{"compound": "a-HfO₂ on a-SiO₂", "system": "Hf atom (bonded to 1 H at 2.03 Å and 6 O at 2.05 to 2.19 Å; bonded to the added H; 3.5 Å into the amorphous HfO2 from the interface) at interstitial H (charge -1; 5.2 Å into the amorphous HfO2 from the interface) in a stack", "method": "PBEsol ΔSCF on HSE06 geometries", "remark": "atoms' shifts narrowly missed their lab check; one small model of the interface; includes a wider rearrangement of the stack; the frozen core made Hf's shifts 21% too large in test molecules", "EB − ⟨EB⟩ for Hf 4f (average taken inside the amorphous HfO₂ without the defect) [eV]": -0.38, "initial-state Hf 4f CLS vs. the mean line of the defect-free a-HfO₂ interior [eV]": -0.34, "final-state term in ΔEB(Hf 4f), taking the interior mean of the defect-free amorphous HfO₂ as zero [eV]": -0.04}
{"compound": "InGaZnO₄ (amorphous, surface OH: 6.9 nm⁻²)", "system": "band of the bend of OH bonded to Ga and In (the lower in wavenumber of 2 such; one mode per cell) at the reacting site after the step O-H* + O-MoO2Cl* → (O)2MoO2* + HCl (earlier: MoO2Cl2 binds at O-H and loses Cl as HCl), 1.2 nm² cell", "method": "PBEsol", "remark": "such values missed their lab check in r2SCAN+rVV10; one small patch, and a learned potential made the glass; the product may have lower forms", "harmonic wavenumber [1/cm]": 792}
{"compound": "M-phase (P21/c) ZrO₂ (111) film with 6 layers of metal ions and vacuum on both sides", "system": "bare, doped with 2 Gd for Zr and 1 O vacancy per 49 Å² cell, dopants in the outermost cation layer", "method": "one-shot HSE06 on r²SCAN+rVV10 orbitals and geometries", "remark": "not checked against measurements", "solution energy relative to bixbyite Gd₂O₃ and monoclinic ZrO₂ [eV per Gd]": -0.297}
{"compound": "HF₂⁻-induced Ge-H bond rupture in the GeH(SiH₃)₂-H cluster of SiGe, with NH₄⁺, in water", "system": "3 further explicit waters, etchant at 1 mol/L, its parts already together, direct path with no adduct", "method": "ωB97M-V/SMD//B3LYP-D4", "remark": "this method missed its lab check", "relative electronic energy of the pre-reactive complex (separated reactants set to zero) [kJ/mol]": -24.7, "electronic energy of the transition state relative to the separated reactants (Ge-F forms, Ge-H breaks and H transfer) [kJ/mol]": 84.9, "product complex (PC) electronic energy relative to infinitely separated reactants [kJ/mol]": -14.5}
{"compound": "the aqueous cleavage of the In-O bond of In(OH)F(H2O)-OIn(OH)2(H2O) (a cluster model of In2O3) by HCl", "system": "3 further explicit waters, etchant at 1 mol/L, its parts already together, a path on which the metal first binds the new group", "method": "LC-ωPBE-D3(BJ)/SMD//B3LYP-D4", "remark": "this method missed its lab check; includes the metal's uptake of water; the metal may hold too few waters; forms with a further bridge, which can be much lower, were left out", "Gibbs free energy of association of the separated reactants into the reactant complex at 25 °C [kJ/mol]": -102.6, "G(TS1) − G(separated reactants) for In–Cl formation at 25 °C [kJ/mol]": -74.7, "G(intermediate) − G(separated reactants) at 25 °C (bond intact, new non-aqua ligand on the metal) [kJ/mol]": -124.5, "ΔG of TS2 vs. separated reactants (In–O cleavage, 25 °C) [kJ/mol]": -87.9, "Gibbs free energy of the product complex relative to the separated reactants at 25 °C [kJ/mol]": -97.4}
{"compound": "reaction Pt(CH₃)₂(CO)₂* → Pt(CH₂)(CH₃)(CO)₂* + H* on Si-terminated PtSi(011) (axes b < a < c) precovered with 15.8 Si per nm²", "system": "1.58 nm² cell", "method": "RPBE//rev-vdW-DF2", "remark": "the surface itself rearranges; the search may have missed a lower arrangement of the layer; a lower path, on which other bonds change too, may exist; it binds differently on the clean surface", "transition-state energy relative to that on the clean surface, both referenced to the gas phase [eV]": 0.96}
{"compound": "HfB2", "space_group": "P6/mmm", "system": "O trapped at a vacancy of Hf, O next to 1 B", "method": "RPBE on rescaled r²SCAN geometries", "remark": "not checked against measurements", "interstitial O–vacancy binding energy without zero-point correction (positive = attractive) [eV]": 1.82, "zero-point-corrected vacancy binding energy E_bind of interstitial O (ZPE from r2SCAN, positive when binding is favorable) [eV]": 1.85}
{"compound": "interstitial H near the SiO₂/Si(111) interface", "system": "0.8 Å into the amorphous SiO2 from interface 2, bonded to 1 O at charge +1, bonded to 1 Si at charge -1", "method": "TASK", "remark": "one site in one model; a metastable level in HSE06; its rebonding leaves an atom further out short of a bond; the same calculation in HSE06 missed its lab check", "thermodynamic transition level ε(+1/0) relative to the Si valence band maximum [eV]": 0.17, "thermodynamic transition level ε(0/-1) relative to the Si valence band maximum [eV]": 0.44}
{"compound": "the reaction Rh(hfac)* + O* → Rh* + CF3C(O)2CHC(CF3)O* on Rh(100)", "system": "hfac: hexafluoroacetylacetonate", "method": "harmonic transition-state theory on r²SCAN+rVV10//rev-vdW-DF2", "remark": "the same calculation in rev-vdW-DF2 missed its lab check on barriers; a bond is so stretched that an adsorbate may be little more than its pieces; the saddle is only one stage's, and another may be higher; the barrier may be too low, as DFT didn't follow the whole path; the barrier may be far too high, as the path may not begin at the reactant's lowest pose; DFT didn't follow the whole path", "common logarithm of the rate constant of the forward reaction in s⁻¹ per site, at 200 °C and unit coverages": -5.1, "common logarithm of the rate constant of the forward reaction in s⁻¹ per site, at 300 °C and unit coverages": -2.1, "common logarithm of the rate constant of the forward reaction in s⁻¹ per site, at 400 °C and unit coverages": -0.1}
{"compound": "Si", "system": "interstitial Fe atom neighboring substitutional C, net spin 3 μB at charge +1 and 2 μB at charge 0, in a metastable form at charge 0", "method": "r2SCAN", "remark": "the pair isn't bound at some charges; such barriers missed their lab check, and real ones can be far lower", "Marcus-theory energy barrier to electron capture, initial charge +1 [eV]": 0.09, "Marcus barrier height for hole trapping at the defect with charge 0 [eV]": 0.33}
{"compound": "non-crystalline Ga₂O₃", "system": "O atom (neighbours Ga at 1.82 Å (which has 5 O), Ga at 1.92 Å (5 O), Ga at 1.98 Å (5 O); 2.2 Å from the defect) at an O vacancy (charge 0; the missing O was bonded to 3 Ga; nearest metals Ga at 1.4 Å, Ga at 1.5 Å, Ga at 2.8 Å, Ga at 3.2 Å and Ga at 3.3 Å), 1 eV broadening, energy scale calibrated to ZnO's measured peak", "method": "LAK with a full core hole on r²SCAN geometries", "remark": "not checked against measurements; a learned potential made the glass", "absolute height of the 1st of 3 peaks in the oxygen K-edge absorption spectrum [Mb]": 1.41, "σ_peak (O K-edge, 2nd of 3 peaks) [Mb]": 0.67, "peak absorption cross section σ_peak at the oxygen K edge (3rd peak out of 3) [Mb]": 0.64}
{"compound": "AlN", "system": "O substituting for N neighboring Ca substituting for Al, in its lowest form at each charge", "method": "HSE06", "remark": "not checked against measurements", "lowest of the three principal elastic dipole components, charge +1, Fermi level pinned to the VBM (positive = lattice dilation) [eV]": 10.4, "elastic dipole P_mid (intermediate eigenvalue, positive for outward expansion of the crystal), charge +1, EF = VBM [eV]": 13.7, "highest principal component of the elastic dipole tensor, P_max (charge state +1, Fermi level at the valence band maximum, positive for expansion of the host) [eV]": 16.8}
{"compound": "the reaction Ru(acac)3* → Ru(acac)2* + acac* on Ru(0001) precovered with 15.7 Zn per nm²", "system": "1.59 nm² cell, acac: acetylacetonate", "method": "rev-vdW-DF2", "remark": "DFT didn't follow the whole path", "breaking Ru-O bond distance at the TS [Å]": 2.08, "absolute value of the transition-state imaginary frequency, frozen slab [1/cm]": 77, "net adsorbate charge at the transition state from Bader analysis [e]": -0.69, "zero-point vibrational energy correction to the forward reaction barrier [eV]": -0.05}
{"compound": "cristobalite-like GeSe₂", "space_group": "I4̄2d, no. 122", "system": "Ir substituting for Ge", "method": "DD-RSH-CAM", "emission linewidth at 300 K for electron capture by the 0 charge state [eV]": 0.31}
{"compound": "(0001) surface of β-Si₃N₄ bearing 6.0 NH₂ and 6.0 NH per square nanometer", "system": "band of the N-H stretch of hydrogen-bonded NH2 bonded to Hf and Si (the higher in wavenumber of 2 such; one mode per cell) at the reacting site before the step N-HfCl2(NH2)* + NH3 → N-HfCl(NH2)2* + HCl (earlier: HfCl4 binds at N-H and loses Cl as HCl, then NH3 replaces the grafted group's Cl with NH2, releasing HCl), 1.5 nm² cell", "method": "PBEsol", "remark": "not checked against measurements; rough, from few k-points", "integrated IR absorption intensity per cell, summed over both in-plane polarisations [km/mol]": 38}
{"compound": "amorphous HfO₂ surface at a coverage of 6.7 F atoms per nm²", "system": "surface Hf atom (bonded to 3 O and 3 F, and to O of the adsorbate; 2.7 Å below the adsorbate-free surface's top heavy atom) beside intact adsorbed MoO2Cl2, coverage 0.84 per nm²", "method": "r²SCAN ΔSCF on r²SCAN+rVV10 geometries", "remark": "its lab check passed, but had no case like this; one small patch, and a learned potential made the glass; the surface is metastable, as it has a lower form; its calibration, in a metal, may not carry over; at best metastable, as a reacted form is lower; less sure for a transition metal in a compound", "binding energy Eb of the hafnium 4f7/2 level with respect to the vacuum level of the surface without adsorbates (calibrated to one measured line) [eV]": 22.60}
{"compound": "a Si dangling bond (backed by three Si) with added OH near the interface of SiO2 on Si0.75Ge0.25(001) strained to Si", "system": "0.8 Å into the Si0.75Ge0.25 from interface 2", "method": "HSE06", "remark": "one site in one model; the site was built around H, so may be tight; a lower structure may be missing; its depth differs with its charge; not checked against measurements", "BE relative to a free OH radical (positive = bound), charge state 0 initial and final [eV]": 4.43, "OH removal energy to a free OH radical with EF at the Si₀.₇₅Ge₀.₂₅ valence-band maximum [eV]": 4.43, "ΔEb (positive if bound) vs. free •OH, EF = (E_VBM + E_CBM)/2 of Si₀.₇₅Ge₀.₂₅ [eV]": 4.43, "binding energy of OH (positive for bound) referenced to the free OH radical, EF at the conduction-band minimum of Si₀.₇₅Ge₀.₂₅ [eV]": 4.19}
{"compound": "unpassivated clean In₀.₅Ga₀.₅As(110) surface", "system": "reaction AsH3(g) → AsH2* + H* (dissociative adsorption; AsH2 goes to the Ga atom and H to the As atom) at two bonded surface atoms (bare Ga and bare As), 1.46 nm² cell", "method": "transition-state theory on rev-vdW-DF2//r²SCAN+rVV10", "remark": "r2SCAN+rVV10 missed its lab check on barriers; one random arrangement of the alloy", "log10 r (r in s⁻¹ per free site), from the gas phase at 1 Torr and 400 °C": -1.4, "log10 r (r in s⁻¹ per free site), from the gas phase at 1 Torr and 550 °C": -0.6, "log10 r (r in s⁻¹ per free site), from the gas phase at 1 Torr and 700 °C": 0.0, "log10 of the surface reaction rate constant in s⁻¹, starting from the adsorbed state, at 400 °C": 5.5, "log10 of the surface reaction rate constant in s⁻¹, starting from the adsorbed state, at 550 °C": 6.8, "log10 of the surface reaction rate constant in s⁻¹, starting from the adsorbed state, at 700 °C": 7.7}
{"compound": "rutile (TiO₂)", "system": "Ir substituting for Ti, net spin 2 μB at charge +3 and 3 μB at charge +2", "method": "HISS + one-dimensional multiphonon theory with HSE06 coupling", "remark": "the spin is unsure; the carrier changes its orbital on the way; depends on the cell's size; the host also self-traps holes; from an extrapolated curve; other routes probably dominate; such values missed their lab check badly, and real capture can be far faster", "direct NMP hole capture cross section, 300 K, charge state +2 [cm²]": 2.5e-20}
{"compound": "alpha-Al₂O₃", "space_group": "R3̄c, no. 167", "system": "Zn substituting for Al neighboring N substituting for O, charge 0, spin 1, about C1 symmetry, nucleus: Zn with 5 O at 1.91 to 2.22 Å and 1 N at 2.28 Å, part of the defect, 2.28 Å from the atom with the most spin", "method": "r²SCAN on HSE06 geometries", "eQV_zz/h (⁶⁷Zn) [MHz]": 23.4, "net spin within the atom's Voronoi cell [electrons]": 0.053}
{"compound": "polar orthorhombic (Pca21) ZrO2 with Be on 3.12% of the cation sites and compensating vacancies on 1.56% of the O sites", "system": "clamped to the polar phase's (111) plane at 0% biaxial strain, in its own lowest orientation, one quasi-random Zr31BeO63 cell", "method": "r²SCAN+rVV10", "volume per cation site [Å³]": 33.89, "(σxx + σyy)/2 with z along the plane normal, tensile positive [GPa]": -0.4}
{"compound": "OH-covered a-SiO₂ with 4.1 OH sites per nm²", "system": "reaction O-H* + O-Ti(C5Me5)(OMe)2* → (O)2Ti(C5Me5)(OMe)* + MeOH (later ligand exchange; following O-H* + Ti(C5Me5)(OMe)3 → O-Ti(C5Me5)(OMe)2* + MeOH; the grafted Ti is bonded to one O of the surface), 1.45 nm² cell", "method": "r²SCAN+rVV10", "remark": "this method missed its lab check on barriers; may be largely strain; one patch of a glass that a learned potential made", "activation energy Ea [eV]": 1.10, "reverse barrier height measured from the adsorbed product state [eV]": 0.18}
{"compound": "reaction of TiBr₃Cl with HCl to form TiBr₂Cl₂ and HBr in the gas phase", "method": "transition-state theory with Eckart tunneling on r²SCAN-D4//ωB97X-D3(BJ)", "remark": "the same calculation in ωB97M-V missed its lab check on rates", "log10 of the high-pressure-limit rate constant (cm³ molecule⁻¹ s⁻¹) at 100 °C": -18.7, "log10 of the high-pressure-limit rate constant (cm³ molecule⁻¹ s⁻¹) at 200 °C": -17.4, "log10 of the high-pressure-limit rate constant (cm³ molecule⁻¹ s⁻¹) at 300 °C": -16.4, "log10 of the high-pressure-limit rate constant (cm³ molecule⁻¹ s⁻¹) at 400 °C": -15.8}
{"compound": "InP(110) + 24.5 O/nm² (adsorbed on the bare surface)", "system": "1.47 nm² cell", "method": "r²SCAN+rVV10", "remark": "a rebuilt layer, which a real surface needn't reach; this method missed its lab check on level shifts", "E_vac(modified) − E_vac(unmodified), each relative to the potential deep in the slab [eV]": 1.62}
{"compound": "Y atom inserted into amorphous Pd₈₀Si₂₀", "system": "relaxed from the largest voids, mean over sites", "method": "RPBE on r²SCAN geometries", "remark": "the same calculation in r2SCAN missed its lab check; a learned potential made the glass; single hops understate the barrier to diffusion", "min Em (single hop) [eV]": 0.82}
{"compound": "rutile SnO₂", "space_group": "P4₂/mnm, no. 136", "system": "vanadium substituting for Sn, charge 0, spin 1/2, about D2h symmetry, nucleus: Sn with 6 O at 2.05 to 2.10 Å, 3.69 Å from the atom with the most spin, mean of 4 alike", "method": "HSE06", "remark": "the isotropic part lacks core polarization", "a_iso(¹¹⁹Sn) [MHz]": -16.9, "¹¹⁹Sn dipolar hyperfine coupling T (A∥ = a_iso + 2T) [MHz]": -0.53}
{"compound": "reaction Ni(Me-amd)2* → Ni(Me-amd)* + Me-amd* on Al/Ni-terminated NiAl(110) precovered with 21.9 Ni per nm²", "system": "1.64 nm² cell, Me-amd: N,N'-dimethylacetamidinate", "method": "optB88-vdW//rev-vdW-DF2", "remark": "the same calculation in rev-vdW-DF2 missed its lab check on clean surfaces' barriers; DFT didn't follow the whole path", "TS energy vs. gas-phase reactant [eV]": -4.22}
{"compound": "non-crystalline In-Ga oxide of metal composition In:Ga = 1:2", "system": "O atom (neighbours Ga at 1.85 Å (which has 4 O), In at 2.08 Å (5 O), In at 2.19 Å (6 O); 2.56 Å from the defect) at interstitial H (charge -1; as H on metal; nearest metals Ga at 1.5 Å, Ga at 2.8 Å, Ga at 3.0 Å, Ga at 3.3 Å and In at 3.4 Å)", "method": "LAK ΔSCF on r²SCAN geometries", "remark": "not checked against measurements; a learned potential made the glass; usually not the lowest form at this charge; without the cell's charged background, about 0.2 eV higher per unit of positive charge", "XPS chemical shift ΔEb of the O 1s level relative to its mean in the defect-free film [eV]": -0.56}
{"compound": "amorphous In-Zn oxide (In:Zn = 1:2)", "system": "O atom (bonded to 2 In and 2 Zn; 3.37 Å from the defect) at interstitial H (charge +1; as a hydroxyl; nearest metals Zn at 2.5 Å, In at 2.6 Å, Zn at 2.6 Å, Zn at 2.6 Å and In at 3.0 Å)", "method": "LAK on r²SCAN geometries", "remark": "such values missed their lab check; a learned potential made the glass; includes a lasting rearrangement of the glass", "oxygen-17 quadrupolar coupling C_Q [MHz]": -1.94}
{"compound": "O-doped AlAs (F-43m, 6.25% of As sites substituted, 1.4×10²¹ cm⁻³)", "system": "periodic array of neutral dopants, at the undoped r2SCAN lattice, site symmetry 3m, no spin-orbit coupling", "method": "r2SCAN", "remark": "not checked against measurements; other states lie between the host-like edges", "calculated energy gap change due to doping, between the band edges of host character [eV]": 0.152}
{"compound": "amorphous multicomponent oxide with In, Ga and Zn cations in a mole ratio of 1:1:2", "system": "O atom (bonded to 3 In; to 4 In without the defect; 3.74 Å from the defect) at interstitial H (charge +1; as a hydroxyl; nearest metals Ga at 2.4 Å, Zn at 2.5 Å, Ga at 2.7 Å, Zn at 2.8 Å and In at 2.9 Å)", "method": "HSE06 on r²SCAN geometries", "remark": "such values missed their lab check; a learned potential made the glass", "oxygen-17 quadrupolar coupling C_Q [MHz]": -3.92}
{"compound": "cubic ZrN", "space_group": "Fm3̄m, no. 225", "system": "Ga solute, rich limits set by the pure elements or spontaneous vacancies, ignoring other compounds", "method": "RPBE on r²SCAN geometries", "remark": "the same calculation in r2SCAN missed its lab check", "equilibrium activation energy for diffusion by the N vacancy mechanism, relative to its most stable site (Zr-rich limit) [eV]": 2.81, "equilibrium Ea for N-vacancy-assisted diffusion from the ground-state site, N-rich [eV]": 8.09}